{"formula": "PuIn2", "sg": "Cmmm", "case": "+2.25% biaxial strain in the (100) plane, other dimensions held", "xc": "DFT-HSE06", "remark": "not the ground state", "total magnetic moment per atom [μB/atom]": 0.00}
{"formula": "rhombohedral SrBi2TiO6", "sg": "R3, rhombohedral", "xc": "DFT-r2SCAN", "photon energy at which the absorption coefficient reaches 10 μm⁻¹ [eV]": 3.281, "reflectance (589 nm) [%]": 19.55, "index of refraction n for 589 nm light": 2.585, "k (589 nm)": 0.000, "index of refraction n for 193 nm light": 2.094, "k (193 nm)": 1.752}